Computed values

* antipolar orthorhombic HfO₂ (space group Pbca) in which lanthanum substitutes for 3.12% of the cations and hydrogen for 1.56% of the anions, zero stress, one Hf₃₁LaO₆₃H special quasirandom structure (SQS): DFT (LDA) (remark: not checked against measurements) ΔE relative to the polar Pca2_1 phase -15.3 meV per formula unit